{"formula": "CHOH adsorbed on Mo(110) already carrying 8.9 Cl adatoms per square nanometre", "case": "surface cell area 1.12 nm²", "xc": "optB88-vdW//rev-vdW-DF2", "remark": "the same calculation in rev-vdW-DF2 missed its lab check on clean surfaces; an adsorbed state may be short-lived", "E_ads − E_ads(clean surface), positive if weaker [eV]": 1.32}
{"formula": "(CH3)2NNH2 adsorbed on Ru(0001) precovered with 1.3 dmbd per nm²", "case": "1.59 nm² cell, dmbd: 2,3-dimethylbutadiene", "xc": "optB88-vdW//rev-vdW-DF2", "remark": "the same calculation in rev-vdW-DF2 missed its lab check on clean surfaces; the clean surface's cell may differ in width", "E_ads − E_ads(clean surface), positive if weaker [eV]": 0.31}
{"formula": "Ti(cyclo[CCHCHCHCH]) adsorbed on Si-terminated C54-TiSi2(111) precovered with 2.2 Ti(Cp) per nm²", "case": "surface cell area 1.82 nm²", "xc": "rev-vdW-DF2", "remark": "this method missed its lab check on clean surfaces; the clean surface's cell may differ in width", "E_ads − E_ads(clean surface), positive if weaker [eV]": 0.76}
{"formula": "adsorbed hydrogen atom on a rhodium (111) surface already carrying 1.9 cyclopentadienyl ligands per square nanometer", "case": "surface cell area 1.57 nm²", "xc": "RPBE//rev-vdW-DF2", "remark": "the same calculation in rev-vdW-DF2 missed its lab check on clean surfaces; the clean surface's cell may differ in width", "E_ads − E_ads(clean surface), positive if weaker [eV]": 0.03}
{"formula": "Ni(tmeda)Cl2 adsorbed on Ni/Si-terminated NiSi(111) precovered with 2.6 Si per nm²", "case": "1.54 nm² cell, tmeda: tetramethylethylenediamine", "xc": "rev-vdW-DF2", "remark": "this method missed its lab check on clean surfaces; an adsorbed state may be short-lived; it may split as it lands", "E_ads − E_ads(clean surface), positive if weaker [eV]": 0.31}
{"formula": "Al(CH3)3 adsorbed on Al/Ni-terminated NiAl(110) precovered with 2.4 acac per nm²", "case": "1.64 nm² cell, acac: acetylacetonate", "xc": "r2SCAN+rVV10//rev-vdW-DF2", "remark": "the same calculation in rev-vdW-DF2 missed its lab check on clean surfaces; the clean surface's cell may differ in width", "E_ads − E_ads(clean surface), positive if weaker [eV]": 0.31}
{"formula": "CH3CH2I adsorbed on Ir(111) precovered with 1.9 hfac per nm²", "case": "1.61 nm² cell, hfac: hexafluoroacetylacetonate", "xc": "rev-vdW-DF2", "remark": "this method missed its lab check on clean surfaces; the clean surface's cell may differ in width", "E_ads − E_ads(clean surface), positive if weaker [eV]": -0.07}
{"formula": "SiH3SiH2(ads) on CoSi2(111) with Si termination and a precoverage of 16.1 Si/nm²", "case": "surface cell area 1.12 nm²", "xc": "RPBE//rev-vdW-DF2", "remark": "the same calculation in rev-vdW-DF2 missed its lab check on clean surfaces; a bond is so stretched that an adsorbate may be little more than its pieces", "E_ads − E_ads(clean surface), positive if weaker [eV]": 0.32}